Simulation summary

SrRhCu [Imma]; r²SCAN; ε_2^inter(0.5 eV): 45; ε_2^inter(0.75 eV): 38; ε_2^inter(1 eV): 26; ε_2^inter(1.25 eV): 27; ε_2^inter(1.5 eV): 30; ε_2^inter(2 eV): 18
La6GaTe5 [C2/m]; r2SCAN+rVV10; calculated band-gap energy (incl. SOC): 0.00 eV